{"formula": "Si adatom on Ni/Si-terminated δ-Ni2Si(101)", "case": "bulk-terminated, minimum-surface-energy termination", "xc": "r²SCAN", "remark": "this method missed its lab check on pure metals' adatoms; a lower path may exist", "migration barrier perpendicular to [010] [eV]": 1.42, "diffusion activation energy Q = E_f + E_m across [010], stoichiometric crystal at 300 °C [eV]": 1.68}
{"formula": "non-crystalline CaMgSi2O6", "case": "reaction Mg-O + NH3 → Mg-NH2 + H-O of one molecule with one Mg-O bond, at one 2.1 Å bond picked for a low transition state, with the attacked Mg bonded to 5 O, and the leaving O to 1 Si, 2 Mg and 1 Ca at angles of 94°, 96° and 163° to the bond", "xc": "transition-state theory on r2SCAN+rVV10", "remark": "not checked against measurements; a learned potential made the glass; other bonds change too; no tunnelling or back reaction", "log10(A/s⁻¹) at 25 °C (ZPE term included in A)": 14.8, "log10(A/s⁻¹) at 400 °C (ZPE term included in A)": 13.7, "log10(A/s⁻¹) at 900 °C (ZPE term included in A)": 13.3}
{"formula": "wurtzite GaN", "sg": "P63mc", "case": "interstitial W, charge +2, spin 1, about Cs symmetry, nucleus: W with 4 N at 1.96 to 2.54 Å and 1 Ga at 2.38 Å, part of the defect and with the most spin", "xc": "HSE", "∫(ρ↑ − ρ↓) dV over the atom's Voronoi cell [electrons]": 1.478, "net s-electron spin within the atom's projector augmented-wave sphere [electrons]": 0.217, "spin-up minus spin-down p occupation in the atom's PAW sphere [electrons]": 0.001, "atomic d spin population ρ_d (PAW sphere) [electrons]": 1.238}
{"formula": "amorphous indium gallium zinc oxide with an atomic ratio of In:Ga:Zn = 2:1:1", "case": "O atom (bonded to 3 In and 1 Ga; 3.52 Å from the defect) at interstitial H (charge +1; as a hydroxyl; nearest metals Ga at 2.4 Å, Ga at 2.6 Å, Ga at 2.8 Å, In at 3.1 Å and Zn at 3.1 Å)", "xc": "LAK on r2SCAN geometries", "remark": "such values missed their lab check; a learned potential made the glass", "¹⁷O QCC (C_Q) [MHz]": -2.59}
{"formula": "excess Ti atom dissolved in methylated organosilicate (SiCOH), one –CH3 per Si", "case": "most stable site in each amorphous cell, cell-averaged", "xc": "r²SCAN", "remark": "not checked against measurements; the glass is a bond-switching model", "transition level ε(1+/2+) measured from the VBM [eV]": 2.29, "transition level ε(0/1+) measured from the VBM [eV]": 3.14}
{"formula": "otherwise H-covered Si(001)-2×1, with one P atom just under the site", "case": "reaction SiH2Cl2(g) → SiH2Cl* + Cl* (dissociative adsorption) at the two atoms of one dimer (bare Si and bare Si), 2.36 nm² cell", "xc": "transition-state theory on HSE06-D3(BJ)//r2SCAN+rVV10", "remark": "r2SCAN+rVV10 missed its lab check on barriers; a lower path may exist; its electronic state is in doubt", "log10(k/s⁻¹) from the adsorbed state at 400 °C": 9.9}
{"formula": "Ga-Zn-O in the amorphous phase (Ga:Zn at. ratio 1:2)", "case": "Ga atom (with a share of the trapped electrons; neighbours O at 1.86, 1.89 and 1.94 Å; nearest metal Ga at 2.47 Å; 3.79 Å from the defect) at interstitial H (charge -1; as a hydroxyl; nearest metals Zn at 2.4 Å, Zn at 2.5 Å, Ga at 2.6 Å, Zn at 2.7 Å and Ga at 3.2 Å)", "xc": "LAK ΔSCF on r2SCAN geometries", "remark": "not checked against measurements; a learned potential made the glass; the structure isn't a minimum in HSE06; metals trap two of the electrons, and in HSE06 such forms are almost never as stable as charge +1; includes a lasting rearrangement of the glass; without the cell's charged background, about 0.2 eV higher per unit of positive charge", "Ga 2p XPS binding energy shift vs. the mean over Ga atoms in the defect-free film [eV]": 0.09}
{"formula": "AuAl2", "sg": "Fm-3m", "case": "free-standing 1.17 nm diameter [100] nanowire, 36 atoms per repeat, as Al24Au12", "xc": "PBEsol on rescaled r2SCAN geometries", "remark": "this method missed its lab check on elements' work functions; partly reconstructed from the ideal cut", "work function Φ [eV]": 4.49}